BaSrTe2 in R-3m | r2SCAN | calculated density: 4.882 g/cc | average distance from each atom to its closest neighbor: 3.415 Å | unit cell dimension a: 4.868 Å | unit-cell edge length c: 23.87 Å | minimum Sr–neighbor distance d<sub>min</sub>: 3.386 Å
hexagonal Hf<sub>2</sub>NS in P6<sub>3</sub>/mmc, hexagonal | r2SCAN | calculated density: 11.65 g/cc | average distance from each atom to its closest neighbor: 2.350 Å | unit cell dimension a: 3.346 Å | unit-cell edge length c: 11.85 Å | mean N-site bond distance (CN = 6): 2.253 Å
CoSi in Immm | PBEsol | calculated density: 6.344 g/cc | average distance from each atom to its closest neighbor: 2.301 Å | unit cell dimension a: 2.825 Å | unit cell dimension b: 4.896 Å | unit-cell edge length c: 6.589 Å | mean Co-site bond distance (CN = 6): 2.304 Å; vs expt.: CoSi (B20, P213): density = 6.5 g/cm³
LaMn2AlGaB in P4mm | PBEsol | calculated density: 6.446 g/cc | average distance from each atom to its closest neighbor: 2.306 Å | unit cell dimension a: 4.011 Å | unit-cell edge length c: 5.704 Å | mean B-site bond distance (CN = 4): 2.007 Å
rhombohedral yttrium gallium aluminum antimonide (Y<sub>2</sub>Ga<sub>2</sub>AlSb<sub>5</sub>) in R3m, rhombohedral | HSE06 | calculated density: 4.685 g/cc | average distance from each atom to its closest neighbor: 2.735 Å | unit cell dimension a: 4.471 Å | unit-cell edge length c: 58.54 Å | first-shell ⟨d⟩ at the Sb site: 2.797 Å
tetragonal titanium sulfide (Ti<sub>4</sub>S<sub>5</sub>) in I4/m, tetragonal | r2SCAN | calculated density: 3.943 g/cc | average distance from each atom to its closest neighbor: 2.414 Å | unit cell dimension a: 7.744 Å | unit-cell edge length c: 4.940 Å | first-shell ⟨d⟩ at the S site: 2.464 Å; vs expt.: Ti4S5 (P63/mmc): density = 3.93 g/cm³ (X-ray density, X-ray powder diffraction)
hexagonal rhenium platinum molybdenum sulfide (RePtMo<sub>2</sub>S<sub>8</sub>) in P-6m2, hexagonal | rVV10 | calculated density: 6.062 g/cc | average distance from each atom to its closest neighbor: 2.445 Å | unit cell dimension a: 3.283 Å | unit-cell edge length c: 24.34 Å | mean Re-site bond distance (CN = 6): 2.419 Å
tetragonal chromium aluminum scandium nitride (CrAl<sub>2</sub>ScN) in P4/mmm, tetragonal | PBEsol | calculated density: 4.022 g/cc | average distance from each atom to its closest neighbor: 2.175 Å | unit cell dimension a: 4.235 Å | unit-cell edge length c: 3.796 Å | mean Al-site bond distance (CN = 2): 2.118 Å
cubic intermetallic HfRuRhGa in F-43m, cubic, +4.5% biaxial strain in the (001) plane | r2SCAN | calculated density: 11.71 g/cc | average distance from each atom to its closest neighbor: 2.754 Å | shortest center-to-vertex distance in the Rh coordination polyhedron: 2.754 Å | distance from Rh to its farthest first-shell neighbor: 2.754 Å | strain perpendicular to the (001) plane: -3.047 %
tetragonal cadmium telluride (CdTe) in P4<sub>2</sub>/mnm, tetragonal | HSE06 | calculated density: 5.352 g/cc | average distance from each atom to its closest neighbor: 2.818 Å | unit cell dimension a: 7.994 Å | unit-cell edge length c: 4.661 Å | mean Te-site bond distance (CN = 4): 2.848 Å; vs expt.: CdTe (F-43m): density = 5.85 g/cm³ (polycrystal, hot-pressed)
Ti2MoAu in Ama2 | r2SCAN | calculated density: 9.988 g/cc | average distance from each atom to its closest neighbor: 2.585 Å | unit cell dimension a: 5.075 Å | unit cell dimension b: 7.211 Å | unit-cell edge length c: 7.063 Å | mean Mo-site bond distance (CN = 14): 2.936 Å
monoclinic intermetallic MgAgInAl in Cm, monoclinic | PBEsol | calculated density: 5.501 g/cc | average distance from each atom to its closest neighbor: 2.758 Å | unit cell dimension a: 7.745 Å | unit cell dimension b: 4.488 Å | unit-cell edge length c: 5.409 Å | angle β between the conventional lattice vectors a and c: 118.4 °